compound  symmetry  method  thin-film extinction coefficient (k) at λ = 248 nm  real part of the film's complex refractive index at 248 nm
orthorhombic GdCu4Ga  Cmmm, #65  r²SCAN, with independent particles  2.21  1.75